Computed values

According to r²SCAN, CsHo2Te3 [P-6m2, No. 187] has a transport spin polarisation Pt (negative for minority spin) of -1 %, a smallest principal plasma frequency of 0.67 eV, an intraband plasma frequency maximised over crystal directions of 2.79 eV, a product of bulk resistivity and electron mean free path of 45.3 10⁻¹⁶ Ω m², a minimum ρλ over the transport axes of 31.5 10⁻¹⁶ Ω m² and a ρλ figure of merit along the least favorable axis of 386.7 10⁻¹⁶ Ω m².
According to r²SCAN+rVV10, Nb3O5F4 [C2/m, No. 12] has a transport spin polarisation Pt (negative for minority spin) of 0.00 %, a Fermi velocity (RMS average) of 4.24 10⁵ m/s, a smallest principal plasma frequency of 2.44 eV, a product of bulk resistivity and electron mean free path of 24.3 10⁻¹⁶ Ω m², a minimum ρλ over the transport axes of 20.2 10⁻¹⁶ Ω m² and a ρλ figure of merit along the least favorable axis of 31.4 10⁻¹⁶ Ω m².
According to r²SCAN, Ta2Pb2CS2 [R-3m, No. 166] has a transport spin polarisation Pt (negative for minority spin) of 0.00 %, a smallest principal plasma frequency of 1.69 eV, an intraband plasma frequency maximised over crystal directions of 5.77 eV, a product of bulk resistivity and electron mean free path of 19.4 10⁻¹⁶ Ω m², a minimum ρλ over the transport axes of 13.9 10⁻¹⁶ Ω m² and a ρλ figure of merit along the least favorable axis of 100.4 10⁻¹⁶ Ω m².
At the r²SCAN level, Ca2Y [P-3m1, No. 164] shows a transport spin polarisation Pt (negative for minority spin) of 0.00 %, a smallest principal plasma frequency of 2.22 eV, an intraband plasma frequency maximised over crystal directions of 2.31 eV, a product of bulk resistivity and electron mean free path of 26.3 10⁻¹⁶ Ω m², a minimum ρλ over the transport axes of 21.5 10⁻¹⁶ Ω m² and a ρλ figure of merit along the least favorable axis of 29.5 10⁻¹⁶ Ω m².
At the r²SCAN level, Ca2PtZn2P3 [P63/mmc, No. 194] shows a transport spin polarisation Pt (negative for minority spin) of 0.00 %, a smallest principal plasma frequency of 0.27 eV, an intraband plasma frequency maximised over crystal directions of 4.06 eV, a product of bulk resistivity and electron mean free path of 35.4 10⁻¹⁶ Ω m², a minimum ρλ over the transport axes of 23.7 10⁻¹⁶ Ω m² and a Fermi velocity (RMS average) of 6.91 10⁵ m/s.
According to r²SCAN, AuZn2 [I4/mmm, No. 139] has a transport spin polarisation Pt (negative for minority spin) of 0.00 %, a smallest principal plasma frequency of 8.54 eV, an intraband plasma frequency maximised over crystal directions of 8.76 eV, a product of bulk resistivity and electron mean free path of 9.1 10⁻¹⁶ Ω m², a minimum ρλ over the transport axes of 9.0 10⁻¹⁶ Ω m² and a ρλ figure of merit along the least favorable axis of 9.3 10⁻¹⁶ Ω m².
According to r²SCAN+rVV10, AgBi3 [Imm2, No. 44] has a transport spin polarisation Pt (negative for minority spin) of 0.00 %, a Fermi velocity (RMS average) of 9.45 10⁵ m/s, a smallest principal plasma frequency of 4.88 eV, a product of bulk resistivity and electron mean free path of 14.1 10⁻¹⁶ Ω m², a minimum ρλ over the transport axes of 10.3 10⁻¹⁶ Ω m² and a ρλ figure of merit along the least favorable axis of 19.7 10⁻¹⁶ Ω m².
According to r²SCAN+rVV10, NaW3Te3 [C2/m] has a transport spin polarisation Pt (negative for minority spin) of 0.00 %, a Fermi velocity (RMS average) of 4.66 10⁵ m/s, a smallest principal plasma frequency of 0.32 eV, a product of bulk resistivity and electron mean free path of 103.8 10⁻¹⁶ Ω m², a minimum ρλ over the transport axes of 38.5 10⁻¹⁶ Ω m² and a ρλ figure of merit along the least favorable axis of 864.4 10⁻¹⁶ Ω m².
According to r²SCAN+rVV10, Ge4S5 [Immm, No. 71] has a transport spin polarisation Pt (negative for minority spin) of 0.00 %, a Fermi velocity (RMS average) of 5.32 10⁵ m/s, a smallest principal plasma frequency of 3.22 eV, a product of bulk resistivity and electron mean free path of 20.7 10⁻¹⁶ Ω m², a minimum ρλ over the transport axes of 17.4 10⁻¹⁶ Ω m² and a ρλ figure of merit along the least favorable axis of 25.3 10⁻¹⁶ Ω m².
At the r²SCAN level, Mg3Cd3In [R3, No. 146] shows a transport spin polarisation Pt (negative for minority spin) of 0.00 %, a smallest principal plasma frequency of 7.08 eV, an intraband plasma frequency maximised over crystal directions of 7.10 eV, a product of bulk resistivity and electron mean free path of 11.3 10⁻¹⁶ Ω m², a minimum ρλ over the transport axes of 11.3 10⁻¹⁶ Ω m² and a ρλ figure of merit along the least favorable axis of 11.3 10⁻¹⁶ Ω m².
According to r²SCAN, GaGe2 [I41/amd, No. 141] has a transport spin polarisation Pt (negative for minority spin) of 0.00 %, a smallest principal plasma frequency of 3.57 eV, an intraband plasma frequency maximised over crystal directions of 5.09 eV, a product of bulk resistivity and electron mean free path of 19.1 10⁻¹⁶ Ω m², a minimum ρλ over the transport axes of 15.6 10⁻¹⁶ Ω m² and a ρλ figure of merit along the least favorable axis of 35.4 10⁻¹⁶ Ω m².
According to r²SCAN, Zn2GaAl [P4/mmm, No. 123] has a transport spin polarisation Pt (negative for minority spin) of 0.00 %, a smallest principal plasma frequency of 11.27 eV, an intraband plasma frequency maximised over crystal directions of 11.88 eV, a product of bulk resistivity and electron mean free path of 6.2 10⁻¹⁶ Ω m², a minimum ρλ over the transport axes of 6.0 10⁻¹⁶ Ω m² and a ρλ figure of merit along the least favorable axis of 6.6 10⁻¹⁶ Ω m².